Computed values

According to DFT-HSE06, t-phase HfO2 (space group P42/nmc) with 6.25 cation% Al and 3.12 cation% W (σ = 0, single SQS configuration, Hf29Al2WO64) (remark: not checked against measurements; the tetragonal cell is distorted, and is tetragonal only on average) has a shortest edge of the pseudocubic cell of 5.046 Å, a middle edge of the pseudocubic cell of 5.083 Å and a longest edge of the pseudocubic cell of 5.238 Å. According to DFT-r2SCAN, Pca2₁ ZrO2 with 6.25% Ca on cation sites, compensated by vacancies on 3.12% of O sites (epitaxial constraint: polar phase (001), biaxial strain +2%, orientation of lowest energy for this phase, 1 SQS, Zr30Ca2O62) (remark: not checked against measurements) has a shortest edge of the pseudocubic cell of 5.044 Å, a middle edge of the pseudocubic cell of 5.203 Å and a longest edge of the pseudocubic cell of 5.344 Å. At the DFT (LDA) level, HfO2 + 6.25 at.% Eu (cation basis), orthorhombic Pbca, antipolar, with 1.56% of O sites empty to balance the dopant charge (σ = 0, single SQS configuration, Hf30Eu2O63) (remark: not checked against measurements) shows a shortest edge of the pseudocubic cell of 4.986 Å, a middle edge of the pseudocubic cell of 5.030 Å and a longest edge of the pseudocubic cell of 5.194 Å. According to DFT-r2SCAN, monoclinic-phase HfO2 (P21/c) with 1.56% of anion sites occupied by S (relaxed lattice, Hf32O63S simulation cell) (remark: not checked against measurements) has a shortest edge of the pseudocubic cell of 5.119 Å, a middle edge of the pseudocubic cell of 5.220 Å and a longest edge of the pseudocubic cell of 5.265 Å. According to r²SCAN+rVV10, t-phase HfO2 (space group P42/nmc) with 6.25 cation% Ca and 6.25 cation% W (σ = 0, single SQS configuration, Hf28Ca2W2O64) (remark: not checked against measurements; the tetragonal cell is distorted, and is tetragonal only on average) has a shortest edge of the pseudocubic cell of 5.068 Å, a middle edge of the pseudocubic cell of 5.070 Å and a longest edge of the pseudocubic cell of 5.230 Å. According to r²SCAN+rVV10, Pca2₁ Hf0.5Zr0.5O2 with 12.5% Ga on cation sites, compensated by vacancies on 3.12% of O sites (epitaxial constraint: polar phase (001), biaxial strain +2%, orientation of lowest energy for this phase, 1 SQS, Hf14Zr14Ga4O62) (remark: not checked against measurements) has a shortest edge of the pseudocubic cell of 4.965 Å, a middle edge of the pseudocubic cell of 5.115 Å and a longest edge of the pseudocubic cell of 5.356 Å. According to r²SCAN+rVV10, ZrO2 + 12.5 at.% Sc (cation basis), orthorhombic Pbca, antipolar, with 3.12% of O sites empty to balance the dopant charge (epitaxial constraint: polar phase (111), biaxial strain -2%, orientation of lowest energy for this phase, 1 SQS, Zr28Sc4O62) (remark: not checked against measurements) has a shortest edge of the pseudocubic cell of 4.998 Å, a middle edge of the pseudocubic cell of 5.073 Å and a longest edge of the pseudocubic cell of 5.196 Å. At the DFT-r2SCAN level, HfO2 (Pbcn, SG 60) with cerium at 6.25% of cation sites (epitaxial constraint: polar phase (001), biaxial strain +1%, orientation of lowest energy for this phase, 1 SQS, Hf30Ce2O64) (remark: not checked against measurements) shows a shortest edge of the pseudocubic cell of 5.109 Å, a middle edge of the pseudocubic cell of 5.321 Å and a longest edge of the pseudocubic cell of 5.595 Å. At the DFT (LDA) level, polar orthorhombic HfO2 (space group Pca2_1) with 6.25% of the cations replaced by La and 6.25% by Ta (epitaxial constraint: polar phase (001), biaxial strain +2%, orientation of lowest energy for this phase, 1 SQS, Hf28La2Ta2O64) (remark: not checked against measurements) shows a shortest edge of the pseudocubic cell of 4.948 Å, a middle edge of the pseudocubic cell of 5.117 Å and a longest edge of the pseudocubic cell of 5.307 Å. At the DFT-r2SCAN level, the antipolar Pbca phase of HfO2 with Y and Ta substituted on 6.25% and 6.25% of the cation sites, respectively (epitaxial constraint: polar phase (001), biaxial strain 0%, orientation of lowest energy for this phase, 1 SQS, Hf28Y2Ta2O64) (remark: not checked against measurements) shows a shortest edge of the pseudocubic cell of 5.021 Å, a middle edge of the pseudocubic cell of 5.042 Å and a longest edge of the pseudocubic cell of 5.255 Å. At the r²SCAN+rVV10 level, t-phase HfO2 (space group P42/nmc) with 6.25 cation% Sc and 6.25 cation% P (σ = 0, single SQS configuration, Hf28Sc2P2O64) (remark: not checked against measurements; the tetragonal cell is distorted, and is tetragonal only on average) shows a shortest edge of the pseudocubic cell of 5.043 Å, a middle edge of the pseudocubic cell of 5.067 Å and a longest edge of the pseudocubic cell of 5.165 Å. According to DFT-r2SCAN, ZrO2 + 6.25 at.% La (cation basis), orthorhombic Pbca, antipolar, with 1.56% of O sites empty to balance the dopant charge (epitaxial constraint: polar phase (001), biaxial strain -2%, orientation of lowest energy for this phase, 1 SQS, Zr30La2O63) (remark: not checked against measurements) has a shortest edge of the pseudocubic cell of 4.997 Å, a middle edge of the pseudocubic cell of 5.211 Å and a longest edge of the pseudocubic cell of 5.309 Å.